Computed values

Compound & Space group & Method & Volume-specific absorption cross-section σ$_{abs}$/V of a small sphere in H₂O (400–700 nm) [μm²/μm³] & Volume-specific absorption cross-section σ$_{abs}$/V of a small sphere in H₂O (700–1350 nm) [μm²/μm³] \\
\hline
Sr$_4$Au$_2$O & I4/mmm, #139 & r²SCAN & 51 & 8.3 \\